DFT results

crystal & symmetry & theory & dip position in the reflection spectrum [nm] & reflectance at the dip [%] \\
\hline
Sc5Ni4Ag & P4/mmm & r2SCAN meta-GGA & 540 & 32 \\